Calculated properties

PBEsol + Landauer transport gives the (013) twin boundary of NiSi with the MnP structure (remark: the same calculation in r2SCAN missed its lab check on pure metals' clean boundaries) a RA of 1.20 fΩ m², an average probability of electron reflection of 38.9 % and a G/A (Landauer) of 0.3239 ×10¹⁵ S/m².
r2SCAN gives an In atom (bonded to 6 O; 2.50 Å from the defect) at interstitial H (charge +1; as a hydroxyl; nearest metals Zn at 2.4 Å, In at 2.5 Å, Zn at 2.6 Å, In at 2.6 Å and In at 2.7 Å) in amorphous In-Zn oxide (In:Zn = 1:1) (remark: not checked against measurements; a learned potential made the glass; without the cell's charged background, about 0.2 eV higher per unit of positive charge; with the core hole its sign may differ) an In 1s binding energy shift in the initial-state approximation, relative to the In mean in the pristine film of 0.06 eV and a defect-induced initial-state shift in the In 1s binding energy of the same atom of 0.00 eV.